Calculated properties

Crystal	Symmetry	Theory	Result
FeNi2	Pnma	r2SCAN	volume 11.0 Å³/atom
Na5AuSe12	P21	r2SCAN+rVV10 shifted to the HSE06 gap	n at 589 nm along the indicatrix axis 29° from the crystallographic c axis 2.20; refractive index for 589 nm light polarised parallel to the b-axis 2.89; principal refractive index at 589 nm (12° from a) 3.05
F6GeTe2Zn3	C2	HSE06	calculated bandgap energy 2.98 eV
Rb2InHCl6	Cm	r2SCAN+rVV10 shifted to the HSE06 gap	optical absorption edge at 1 μm⁻¹ (direct transitions only) 5.05 eV; calculated onset–gap separation (E_onset − E_gap) 0.26 eV; optical absorption edge at 10 μm⁻¹ (direct transitions only) 5.47 eV; α at 589 nm (direct transitions only) 0.00 per μm; ideal solar conversion efficiency of a 0.5 micron thick PV cell without phonon-assisted absorption 0.0 %
Mn6Ni16Si7 G-phase	-	r2SCAN	C_abs/V of a small sphere in water (400–700 nm) 16 μm²/μm³; C_abs/V of a small sphere in water (700–1350 nm) 4.9 μm²/μm³
AuNSc2V	P4/mmm	r2SCAN	N 2p orbital occupancy per atom 4.2; N 2p-band center vs. E_F (occupied states) -5.04 eV
Al3Ir2NiScTi2	Amm2	r2SCAN	C44 70.1 GPa; C55 102 GPa; C66 92.0 GPa
AlMoZr2	P4/mmm	r2SCAN	lightness in the CIE L*a*b* color space 77; a* 2; b* -5; C*_ab 6
Fe7O4(PO4)4	P-1	r2SCAN+U	electron effective mass at 2° from [11−1] 0.97 m_0; electron effective mass at 18° from [011] 26 m_0
LaScZn4	P6/mmm	r2SCAN	g(E_F) 0.61 per eV per atom
BrIKLi	P3m1	r2SCAN+rVV10 shifted to the HSE06 gap	optical absorption edge at 1 μm⁻¹ (direct transitions only) 5.42 eV; calculated onset–gap separation (E_onset − E_gap) 0.02 eV; optical absorption edge at 10 μm⁻¹ (direct transitions only) 6.08 eV; α at 589 nm (direct transitions only) 0.00 per μm; ideal solar conversion efficiency of a 0.5 micron thick PV cell without phonon-assisted absorption 0.0 %
CrGaHfRu	F-43m	r2SCAN	NN Cr–Ga separation 2.71 angstrom; NN Hf–Cr separation 2.71 angstrom; NN Ru–Ga separation 2.71 angstrom